{"formula": "Si0.5Ge0.5(100)-(2×1), with one F on each dimer atom", "case": "etch step (*Ge)2(*SiF)GeF + HF(g) → (*Ge)2GeF2 + *SiHF (HF breaking the Ge-Si dimer bond), 1.22 nm² cell", "xc": "r²SCAN+rVV10", "remark": "one random arrangement of the alloy", "length of the newly formed Ge-F bond in the product [Å]": 1.73, "length of the newly formed Si-H bond in the product [Å]": 1.48}
{"formula": "germanium (100) surface in the 2×1 reconstruction with one fluorine atom at each end of every dimer", "case": "etch step (*Ge)2(*GeF)GeF + F2(g) → (*Ge)2GeF2 + *GeF2 (F2 breaking the Ge-Ge dimer bond), 1.28 nm² surface cell", "xc": "r²SCAN+rVV10", "length of the new Ge-F bond in the product (shorter of two) [Å]": 1.72, "length of the new Ge-F bond in the product (longer of two) [Å]": 1.78}